DFT results

1. (10-11) Cr6Ge6Zr surface in P6/mmm, 3.8 Å film: DFT-LDA density of states within about 0.2 eV of the Fermi level 0.526 states/eV per atom
2. Al3NiSc3Si2, (10-10)-cut slab, about 11 Å thick (on the ordered crystal's own axes), with Ti for the outermost Sc: DFT (r2SCAN) density of states within about 0.2 eV of the Fermi level 0.518 states/eV per atom
3. AsAuC2Ti4 in P-6m2: rMS-RPBEl density of states within about 0.2 eV of the Fermi level 0.686 states/eV per atom
4. (001) CN2Nb3 surface in Immm, 14.1 Å film: DFT (PBEsol) density of states within about 0.2 eV of the Fermi level 0.492 states/eV per atom
5. (101) Cu2P surface in P4/nmm, 12.2 Å film: vdW-DF-C09 density of states within about 0.2 eV of the Fermi level 0.305 states/eV per atom
6. Zr3NbCu2 in P4/mmm, (110) surface, 9.3 Å film: HSE12s density of states within about 0.2 eV of the Fermi level 0.958 states/eV per atom
7. (100) CoNiZr2 surface in P21/m, 9.8 Å film: hybrid DFT (HSE06) density of states within about 0.2 eV of the Fermi level 0.645 states/eV per atom
8. AlC2V4Zn in P-6m2: DFT (r2SCAN) density of states within about 0.2 eV of the Fermi level 0.599 states/eV per atom
9. Nb2PdS4Se2 in C2/m, 2D sheet, 1 layer: r2SCAN+D3(BJ) density of states within about 0.2 eV of the Fermi level 0.168 states/eV per atom
10. (001) CaIn4Ir surface in Pmma, 7.4 Å film: DFT-LDA density of states within about 0.2 eV of the Fermi level 0.889 states/eV per atom
11. (100) Ga2YZn2 surface in P4/nmm, 6.1 Å film: DFT (r2SCAN) (remark: doubtful: the cells may differ in a second way, such as a distortion that only some of them made, so their differences needn't come from the stated change) density of states within about 0.2 eV of the Fermi level 0.301 states/eV per atom
12. IrCo3Ni in R3m: BEEF-vdW density of states within about 0.2 eV of the Fermi level 1.277 states/eV per atom, spin polarisation near the Fermi level -42.45 %, largest spin moment on one atom 1.732 μB
13. Au2CuSn4 in C2/m: HSE12 density of states within about 0.2 eV of the Fermi level 0.275 states/eV per atom
14. ordered LaCuGe0.5Sn0.5 in P-6m2: DFT (r2SCAN) (remark: doubtful) density of states within about 0.2 eV of the Fermi level 0.374 states/eV per atom
15. CrS6V2 in C2/m: DFT-LDA density of states within about 0.2 eV of the Fermi level 0.728 states/eV per atom, spin polarisation near the Fermi level -0.91 %, largest spin moment on one atom 1.925 μB
16. CoFe6, (11-20)-cut slab, about 10 Å thick ({321} on the underlying cubic axes), with Mn for the outermost Fe: HSE12s density of states within about 0.2 eV of the Fermi level 0.294 states/eV per atom, spin polarisation near the Fermi level -25.92 %, largest spin moment on one atom 4.096 μB